Simulation summary

| formula | system | functional | remark | initial-state O 1s core-level shift (CLS) from the mean O binding energy in the defect-free film [eV] | defect-induced initial-state shift in the O 1s binding energy of the same atom [eV] |
|---|---|---|---|---|---|
| amorphous phase of In-Ga-Zn-O with 1:3:2 cation stoichiometry | O atom (bonded to 1 In and 2 Ga; 2.17 Å from the defect) at interstitial H (charge +1; as a hydroxyl; nearest metals Zn at 2.4 Å, In at 2.5 Å, Zn at 2.6 Å, Ga at 2.8 Å and Zn at 3.5 Å) | r2SCAN meta-GGA | not checked against measurements; a learned potential made the glass; without the cell's charged background, about 0.2 eV higher per unit of positive charge; with the core hole its sign may differ | 0.14 | 0.31 |
| amorphous phase of In-Ga-Zn-O with 1:4:1 cation stoichiometry | O atom (bonded to 2 Ga and 1 Zn; 3.47 Å from the defect) at interstitial H (charge +1; as a hydroxyl; nearest metals Zn at 2.4 Å, In at 2.7 Å, In at 2.8 Å, Zn at 2.9 Å and Ga at 3.2 Å) | r2SCAN meta-GGA | not checked against measurements; a learned potential made the glass; without the cell's charged background, about 0.2 eV higher per unit of positive charge; with the core hole its sign may differ | -0.23 | 0.07 |